DFT results

Crystal  Symmetry  System  Method  Remark  Result
PdAuCu3  C2/c, no. 15  -  PET-MAD-S 1.6 (machine-learned potential)  -  G_VRH 48.09 GPa; polycrystalline Young's modulus (Hill) 129.6 GPa; Poisson's ratio from the Hill-averaged bulk and shear moduli 0.347; vL (polycrystal) 4.103 km/s; S-wave velocity of the polycrystalline material 1.986 km/s; ΘD (elastic) 279.4 K
Ti4RuFe3  I4/mmm  I4/mmm order with 50% unlike pairs  PET-OMat-S (machine-learned potential)  -  G_VRH 92.39 GPa; polycrystalline Young's modulus (Hill) 237.2 GPa; highest Gamma-point phonon wavenumber of the calculated cell 363.2 cm⁻¹; energy difference ΔE with respect to the P4/mmm ordered configuration 4.225 meV/atom; Poisson's ratio from the Hill-averaged bulk and shear moduli 0.284; vL (polycrystal) 6.549 km/s
Al6MoO12  R-3  -  MS-B86bl  doubtful  electron band mass 6.38 mₑ
Sr3Mg2P4  C2/m, no. 12  (100) in-plane biaxial strain of +1%  r²SCAN0  doubtful  theoretical energy gap 1.4 eV
CoOF  P41212  spins parallel  r2SCAN  -  theoretical energy gap 0.0 eV
ordered CdSn0.5Si0.5As2  Ama2, no. 40  -  HSE06  doubtful: it includes the strain energy of another functional's geometry  energy difference ΔE with respect to the I-4 ordered configuration 38.51 meV/atom
HgSb2  P-3m1, no. 164  -  HSEsol  -  theoretical energy gap 0.0 eV
Ru2CoNiAl4  P4mm, no. 99  -  PBEsol+DMFT  -  largest long-lived d-shell local moment in the paramagnetic state 0.172 μ_B; largest instantaneous d-shell moment m_inst 1.367 μ_B; quasiparticle mass enhancement 1.225
thiourea phase I (CH4N2S)  -  -  TASK  -  hole eff. mass (directional harmonic avg.) 1.879 mₑ
FeRhPt  I4mm, no. 107  -  MS-B86bl  not the ground state  V/N 14 Å^3/atom
MnTiF6  Fm-3m, no. 225  -1.5% (111) biaxial strain, out-of-plane dimension fixed  DD-r²SCANH  -  theoretical energy gap 5.4 eV
HfNb3O8  R-3m  -  PBEsol  -  formation energy -2.7 eV atom⁻¹